Calculated properties

formula & symmetry & functional & remark & formation energy [eV/atom] \\
\hline
Ge7 Sn1 & I-42m, #121 & LDA & doubtful: it includes the strain energy of another functional's geometry & 0.18 \\